DFT results

When an O atom (bonded to 1 In, 1 Ga and 1 Zn; 3.21 Å from the defect) at interstitial H (charge +1; as a hydroxyl; nearest metals Ga at 2.4 Å, In at 2.7 Å, Ga at 2.8 Å, Zn at 2.9 Å and In at 3.5 Å) in amorphous InGaZnO4 with a low mass density of 5.53 g cm⁻³ is calculated with r2SCAN meta-GGA (remark: such values missed their lab check; a learned potential made the glass), the NQCC C_Q for ¹⁷O is 4.47 MHz and the asymmetry ηQ of the quadrupole coupling tensor is 0.71.